Computed values

DFT (PBE) run on LaNi8Zn3 [I41/amd, #141] finished: formation energy = -0.21 eV per atom
DFT (PBE) run on Au2Ag2In [P3m1, #156] (remark: doubtful: it includes the strain energy of another functional's geometry) finished: formation energy = 0.03 eV per atom
PET-OMat-S (machine-learned potential) run on Sn3BiSb5Te12, nanosheet finished: formation energy = -0.19 eV per atom
PBEsol+D3(BJ) run on Cs2LiBiCl6 [P4/mmm, #123] finished: formation energy = -1.84 eV per atom
vdW-DF-cx run on RhCo3 [R-3m, #166] (remark: doubtful: it includes the strain energy of another functional's geometry) finished: formation energy = 0.10 eV per atom
PBEsol+D3(BJ) run on BaBiS2F [P4/nmm] finished: formation energy = -2.00 eV per atom
DFT (PBEsol) run on Li2AgIn [F-43m, #216] finished: formation energy = -0.31 eV per atom
DFT-LDA run on Na3SrYSe4 [P-43m, #215] (remark: doubtful: it includes the strain energy of another functional's geometry) finished: formation energy = -1.22 eV per atom